Compound & Symmetry & System & Method & Result \\
\hline
InGe & Fd-3m & - & r2SCAN & ρ 6.893 g/cm3; mean nearest-neighbor separation 3.084 Å; a-axis length 7.122 Å; mean bond length between the Ge site and its 8 nearest neighbours 3.084 Å \\
VNi2Al2Ga & I4/mmm & - & r2SCAN & ρ 6.476 g/cm3; mean nearest-neighbor separation 2.508 Å; a-axis length 3.884 Å; length of lattice vector c 19.86 Å; average distance from Al to its 13 nearest neighbors 2.640 Å; average distance from Ga to its 13 nearest neighbors 2.682 Å \\
Se2PtS6 & C2/m & - & r2SCAN+D3(BJ) & ρ 4.842 g/cm3; mean nearest-neighbor separation 2.432 Å; a-axis length 11.77 Å; b-axis length 3.531 Å; length of lattice vector c 9.984 Å; β (conventional cell) 115.7 ° \\
AuCu2Al & Pmmm & - & r2SCAN & ρ 10.62 g/cm3; mean nearest-neighbor separation 2.589 Å; a-axis length 2.998 Å; b-axis length 3.332 Å; length of lattice vector c 5.492 Å; mean bond length between the Al site and its 12 nearest neighbours 2.676 Å \\
In2CO & R-3m & - & r2SCAN & ρ 7.240 g/cm3; mean nearest-neighbor separation 2.238 Å; a-axis length 3.472 Å; length of lattice vector c 33.97 Å; avg. 1NN shell distance (In site) 2.310 Å \\
MgHgSeTe & Cm & - & PBEsol & ρ 5.842 g/cm3; mean nearest-neighbor separation 2.675 Å; a-axis length 7.675 Å; b-axis length 4.443 Å; length of lattice vector c 14.39 Å; β (conventional cell) 90.01 ° \\
ScPd4CuGa2 & P4/mmm & - & r2SCAN & ρ 9.456 g/cm3; mean nearest-neighbor separation 2.660 Å; mean bond length between the Cu site and its 8 nearest neighbours 2.641 Å \\
Hf2Zr2Se3S2Te3 & Pm & - & r2SCAN+D3(BJ) & ρ 6.210 g/cm3; mean nearest-neighbor separation 2.682 Å; a-axis length 6.513 Å; b-axis length 3.802 Å; length of lattice vector c 13.21 Å; β (conventional cell) 90.75 ° \\
MgHg3ZnTe5 & R3m & - & r2SCAN & ρ 6.540 g/cm3; mean nearest-neighbor separation 2.774 Å; a-axis length 4.573 Å; length of lattice vector c 55.93 Å; mean bond length between the Mg site and its 4 nearest neighbours 2.794 Å \\
RhCu2In & P4/mmm & - & r2SCAN & ρ 10.10 g/cm3; mean nearest-neighbor separation 2.684 Å; a-axis length 3.796 Å; length of lattice vector c 3.935 Å; mean bond length between the Rh site and its 12 nearest neighbours 2.717 Å \\
ScBiO2I2 & P4mm & - & r2SCAN+D3(BJ) & ρ 6.570 g/cm3; mean nearest-neighbor separation 2.554 Å; a-axis length 3.838 Å; length of lattice vector c 9.262 Å; mean bond length between the Sc site and its 4 nearest neighbours 2.136 Å \\
NaLaAuP & F-43m & - & r2SCAN & ρ 6.989 g/cm3; mean nearest-neighbor separation 3.110 Å; a-axis length 7.182 Å; mean bond length between the P site and its 8 nearest neighbours 3.110 Å \\
Pb4MgSe2Te3 & R3m & - & HSE06 & ρ 7.546 g/cm3; mean nearest-neighbor separation 3.072 Å; a-axis length 4.412 Å; length of lattice vector c 54.58 Å; mean bond length between the Mg site and its 6 nearest neighbours 2.958 Å \\
BaSrRhGe & R3m & - & r2SCAN & ρ 4.718 g/cm3; mean nearest-neighbor separation 2.886 Å; a-axis length 4.346 Å; length of lattice vector c 25.85 Å; mean bond length between the Rh site and its 3 nearest neighbours 2.510 Å \\
Cu3Au-type Ni3Sn & - & biaxial ε_∥ = -1.5%, (001) plane & r2SCAN & ρ 9.901 g/cm3; mean nearest-neighbor separation 2.569 Å; minimum distance from Ni to its nearest neighbors 2.569 Å; distance from Ni to its farthest first-shell neighbor 2.609 Å; out-of-plane strain ε_⊥ for the (001) orientation 1.568 % \\
CaIn2GaAl & I-4m2 & - & r2SCAN & ρ 4.993 g/cm3; mean nearest-neighbor separation 2.907 Å; a-axis length 4.557 Å; length of lattice vector c 11.74 Å; mean bond length between the In site and its 5 nearest neighbours 2.759 Å \\